Computed values

HSE06 (partly with r²SCAN force constants) + T-matrix and Boltzmann transport gives Sr on Zn's site in ZnInGaO4 (R3m) (ordered model, neutral, 1e20 defects/cm³, averaged over directions) (remark: the same calculation in r2SCAN missed its lab check; the real, disordered material conducts heat much less well) a lattice thermal conductivity κ_L at 200 K of 25.6 W/m·K, a lattice thermal conductivity κ_L at 400 K of 12.7 W/m·K and a lattice thermal conductivity κ_L at 600 K of 8.59 W/m·K.
PBEsol (partly with r²SCAN force constants) + T-matrix and Boltzmann transport predicts that the point defect Mnᵢ in ZB GaAs (charge state +2, 5 unpaired electrons, free-carrier scattering neglected, defect concentration 1 × 10²⁰ cm⁻³) (remark: the same calculation in r2SCAN missed its lab check on dopants that give free carriers; the defect's scattering is probably a little low; leaves out scattering by the defect's spin or reorientation) has a lattice thermal conductivity κ_L at 200 K of 38.4 W/m·K, a lattice thermal conductivity κ_L at 400 K of 20.0 W/m·K and a lattice thermal conductivity κ_L at 600 K of 13.4 W/m·K.